formula & system & functional & remark & shift on doping of the lowest level into which the valence band edge splits (minority spin) [eV] & spectral weight of the lowest level into which the valence band edge splits (minority spin) [%] & shift on doping of the second-lowest level into which the valence band edge splits (minority spin) [eV] & spectral weight of the second-lowest level into which the valence band edge splits (minority spin) [%] & shift on doping of the third-lowest level into which the valence band edge splits (minority spin) [eV] & spectral weight of the third-lowest level into which the valence band edge splits (minority spin) [%] \\
\hline
HfS$_2$ (P-3m1) with 5.56% of the S sites occupied by As (1.7×10²¹ cm⁻³) & bulk layered crystal, periodic array of neutral dopants, at the undoped r2SCAN+rVV10 lattice, no spin-orbit coupling & LAK on r²SCAN+rVV10 geometries & not checked against measurements; its carriers are neither clearly free nor bound; the valence band edge is ill-defined & -0.223 & 54 & 0.119 & 7 & 1.044 & 33 \\